Computed values

cubic InSnAu$_{2}$ (Fm$\bar{3}$m) was studied in PET-OMat-S (machine-learned potential), where its elastic stiffness coefficient c$_{11}$ equals 67.63 GPa, its elastic stiffness coefficient c$_{12}$ equals 70.92 GPa, its elastic stiffness coefficient c$_{13}$ equals 66.33 GPa, its elastic stiffness coefficient c$_{33}$ equals 72.83 GPa and its elastic stiffness coefficient c$_{44}$ equals -1.41 GPa.

tetragonal In$_{2}$Au$_{3}$Ti (P4/mmm) was studied in TM, where its calculated energy gap equals 0.0 eV.